Calculated properties

ZrSnO4 (C2), under biaxial strain of +1.5% in the (001) plane, other dimensions fixed by LAK (remark: doubtful: a control may not isolate what it is meant to, or may not be quite as described) => average electron effective mass 0.68 m_e
Li5Cl4Br (I4/mmm), at 12 gigapascals by DFT-PBEsol => average electron effective mass 0.40 m_e